First-principles data

1. a-Ga-Zn-O (cation ratio Ga:Zn = 1:2), O atom (bonded to 3 Zn; 2.73 Å from the defect) at an O vacancy holding two H (charge +2; as one H on metal and a hydroxyl; the missing O was bonded to 1 Ga and 3 Zn; nearest metals Ga at 1.9 Å, Zn at 1.9 Å, Zn at 2.1 Å, Zn at 2.8 Å and Zn at 3.3 Å): r2SCAN meta-GGA (remark: not checked against measurements; a learned potential made the glass; without the cell's charged background, about 0.2 eV higher per unit of positive charge; with the core hole its sign may differ) O 1s binding energy shift without final-state effects, relative to the O average in the defect-free film -0.41 eV, initial-state O 1s core-level shift (CLS) from the same atom's binding energy in the pristine structure 0.12 eV
2. Al₃Zr₄ in P6/mmm, hexagonal, (101̄1) single crystal, transport along [1̄21̄0], fully diffuse surface scattering (p = 0): r²SCAN + a Boltzmann size-effect model (remark: not checked against measurements; its bulk resistivity comes from a calculation that missed its lab check) electrical resistivity at T = 295 K for a square cross-section interconnect line with 5 nm width 68.3 μΩ·cm, electrical resistivity at T = 295 K for a square cross-section interconnect line with 10 nm width 49.0 μΩ·cm, electrical resistivity at T = 295 K for a square cross-section interconnect line with 20 nm width 39.2 μΩ·cm
3. GaInO₄Zn in P2/m, monoclinic, rhodium dopant on a gallium site (Rh(Ga)), ordered cations, spin moment of 1 μB in the +1 charge state and 2 μB in the 0 charge state: DD-r²SCAN + one-dimensional multiphonon theory with HSE06 coupling (remark: such values missed their lab check badly, and real capture can be far faster) direct multiphonon electron capture cross-section at 300 K, charge state +1 3e-16 cm²
4. free pair of neutral beryllium and tungsten atoms, lowest electronic state found, head-on collision, vs. center-of-mass energy: scalar-relativistic ωB97M-V (remark: not checked against measurements) closest-approach distance at 300 eV 0.579 angstrom, closest-approach distance at 1000 eV 0.3864 angstrom, closest-approach distance at 3000 eV 0.2472 angstrom